First-principles data

With HSE06 on r²SCAN geometries, we obtain for a Ga atom (neighbours O at 1.80, 1.83 and 1.83 Å; H at 1.70 Å; nearest metal Zn at 3.16 Å; 1.7 Å from the defect) at an O vacancy holding one H (charge +1; as H on metal; the missing O was bonded to 1 In, 1 Ga and 1 Zn; nearest metals Ga at 1.9 Å, Zn at 1.9 Å, In at 2.2 Å, Ga at 3.5 Å and Ga at 3.5 Å) in amorphous phase of InGaZnO<sub>4</sub> (3 K/ps quench) (remark: such values missed their lab check; a learned potential made the glass) a ⁷¹Ga C_Q of 13.2 MHz and a η<sub>Q</sub> of 0.63.
Calculations on a Ga atom (bonded to 4 O; to 5 O without the defect; 3.68 Å from the defect) at interstitial H (charge -1; as H on metal; nearest metals Ga at 1.6 Å, In at 2.5 Å, Ga at 2.7 Å, Ga at 2.8 Å and In at 3.5 Å) in a-InGaO (In:Ga = 1:2) with HSE06 on r²SCAN geometries (remark: such values missed their lab check; a learned potential made the glass; usually not the lowest form at this charge; includes a lasting rearrangement of the glass) yield a ⁷¹Ga C_Q of 14.0 MHz.
Calculations on a Ga atom (bonded to 5 O; 2.98 Å from the defect) at interstitial H (charge -1; as H on metal; nearest metals Ga at 1.6 Å, Zn at 1.8 Å, Ga at 2.8 Å, Ga at 2.9 Å and Ga at 3.0 Å) in amorphous indium gallium zinc oxide with an atomic ratio of In:Ga:Zn = 1:4:1 with DFT (r2SCAN) (remark: such values missed their lab check; a learned potential made the glass; usually not the lowest form at this charge) yield a ⁷¹Ga C_Q of -8.7 MHz and a η<sub>Q</sub> of 0.89.
Calculations on a Ga atom (bonded to 4 O at 1.84 to 1.96 Å) in amorphous Ga2O3 (defect-free, quenched sample 5) with LAK on r²SCAN geometries (remark: such values missed their lab check; a learned potential made the glass) yield a ⁷¹Ga C_Q of 16.4 MHz.
Calculations on a Ga atom (bonded to 4 O; 3.05 Å from the defect) at interstitial H (charge -1; as a hydroxyl; nearest metals Ga at 2.4 Å, Ga at 2.5 Å, In at 2.6 Å, Ga at 3.0 Å and Ga at 3.1 Å) in amorphous In-Ga oxide (In:Ga = 1:5) with LAK on r²SCAN geometries (remark: such values missed their lab check; a learned potential made the glass; metals trap two of the electrons, and in HSE06 such forms are almost never as stable as charge +1) yield a ⁷¹Ga C_Q of -17.5 MHz.
Calculations on a Ga atom (bonded to 4 O; 2.86 Å from the defect) at interstitial H (charge +1; as a hydroxyl; nearest metals Ga at 2.4 Å, In at 2.6 Å, Ga at 2.9 Å, In at 2.9 Å and In at 3.1 Å) in a-InGaO (In:Ga = 2:1) with HSE06 on r²SCAN geometries (remark: such values missed their lab check; a learned potential made the glass) yield a ⁷¹Ga C_Q of 14.0 MHz.
With LAK on r²SCAN geometries, we obtain for a Ga atom (bonded to 4 O at 1.87 to 1.93 Å) in amorphous In-Ga-Zn oxide (In:Ga:Zn = 3:2:1) (defect-free, quenched sample 4) (remark: such values missed their lab check; a learned potential made the glass) a ⁷¹Ga C_Q of 12.1 MHz.
With DFT (r2SCAN), we obtain for a Ga atom (bonded to 4 O; 1.79 Å from the defect) at an O vacancy (charge +2; the missing O was bonded to 1 In and 2 Ga; nearest metals Ga at 1.7 Å, Ga at 1.8 Å, In at 2.1 Å, Ga at 2.9 Å and Ga at 3.2 Å) in amorphous In-Ga oxide (In:Ga = 1:1) (remark: such values missed their lab check; a learned potential made the glass; includes a lasting rearrangement of the glass) a ⁷¹Ga C_Q of -12.3 MHz and a η<sub>Q</sub> of 0.72.
With DFT (r2SCAN), we obtain for a Ga atom (bonded to 4 O; 3.25 Å from the defect) at interstitial H (charge -1; as a hydroxyl; nearest metals Ga at 2.5 Å, Ga at 2.5 Å, Ga at 2.5 Å, Zn at 2.6 Å and Ga at 3.2 Å) in a-GaZnO (Ga:Zn = 5:1) (remark: such values missed their lab check; a learned potential made the glass; metals trap two of the electrons) a ⁷¹Ga C_Q of -18.9 MHz and a η<sub>Q</sub> of 0.47.
Calculations on a Ga atom (bonded to 4 O; 3.06 Å from the defect) at an O vacancy holding two H (charge 0; as two H on metals; the missing O was bonded to 1 In, 1 Ga and 1 Zn; nearest metals Zn at 1.8 Å, Ga at 2.1 Å, In at 2.6 Å, Ga at 3.1 Å and Ga at 3.2 Å) in amorphous indium gallium zinc oxide with an atomic ratio of In:Ga:Zn = 1:2:1 with LAK on r²SCAN geometries (remark: such values missed their lab check; a learned potential made the glass; the sign means little, as η is near 1) yield a ⁷¹Ga C_Q of 18.9 MHz.
Calculations on a Ga atom (bonded to 4 O; 3.12 Å from the defect) at interstitial H (charge -1; as H on metal; nearest metals Ga at 1.5 Å, Ga at 2.6 Å, Zn at 2.9 Å, Zn at 3.0 Å and Ga at 3.1 Å) in a-GaZnO (Ga:Zn = 1:2) with DFT (r2SCAN) (remark: such values missed their lab check; a learned potential made the glass; usually not the lowest form at this charge; includes a lasting rearrangement of the glass; the sign means little, as η is near 1) yield a ⁷¹Ga C_Q of 12.6 MHz and a η<sub>Q</sub> of 0.92.
Calculations on a Ga atom (bonded to 5 O; 3.79 Å from the defect) at an O vacancy holding one H (charge -1; as H on metal; the missing O was bonded to 1 In, 2 Ga and 1 Zn; nearest metals In at 1.6 Å, Ga at 2.0 Å, Ga at 2.1 Å, Zn at 2.7 Å and Ga at 3.5 Å) in amorphous indium gallium zinc oxide with an atomic ratio of In:Ga:Zn = 2:3:1 with DFT (r2SCAN) (remark: such values missed their lab check; a learned potential made the glass; it may ionize in a larger cell; metals trap two of the electrons, and in HSE06 such forms are almost never as stable as charge +1) yield a ⁷¹Ga C_Q of 10.7 MHz and a η<sub>Q</sub> of 0.77.